First-principles data

Calculations on a Cu_Ag center (next to 3 Te) in Rb₂Ag₂SeTe in P6̄m2 (substitution level 1/8) with HSE06 yield a calculated widest gap near the Fermi level of 0.810 eV and a calculated gap between filled and empty levels of 0.810 eV.
With r²SCAN, we obtain for Ga₃P₂As in P6₃mc a lattice constant a of 3.892 Å and a lattice constant c of 19.27 Å.
Calculations on a Rh_Zn (q = 0) center in intermetallic LaRh₂Zn₃ in P6/mmm (36-atom supercell, referenced to the pure elements) with GGA-PBEsol yield a formation energy of 0.37 eV.
Calculations on the (101) surface of intermetallic ScTi₂Ga₄ in I4/mmm (t_film = 8.3 Å) with r2SCAN+SOC yield a work function of 4.54 eV.
With HSE06, we obtain for intermetallic Ti₅ReMo₂ in Pmm2 a formation energy of -0.10 eV/atom.
With PET-OMAD-S (machine-learned potential), we obtain for intermetallic Sc₂PtPdGa₄ in Amm2 a volume of 16.5 Å³/atom.
Calculations on the (100) surface of intermetallic Rh₃Sn in I4/mmm (t_film = 4.0 Å) with PBEsol+DMFT yield a largest lasting moment of a d shell in the paramagnet of 0.273 μB, a largest instantaneous moment of a d shell of 1.301 μB and a mass enhancement of the quasiparticles of 1.342.
With HSE06, we obtain for a Sb_Ga (q = 0) center (site 2 of 4) in indium gallium aluminum antimonide (InGa₄AlSb₆) in Pm (24 atoms/cell) a calculated gap between filled and empty levels of 0.000 eV.